First-principles data

| compound | system | functional | average C–Ga bond length (3 bonds of the defect C, 64-site supercell, single k-point) [Å] | total spin magnetic moment [Bohr magnetons] |
|---|---|---|---|---|
| zinc-blende gallium monoarsenide | defect pair of a C substitutional on As and a Sn substitutional on Ga, charge state 0, C_3v symmetry | DFT (r2SCAN) | 2.065 | 0 |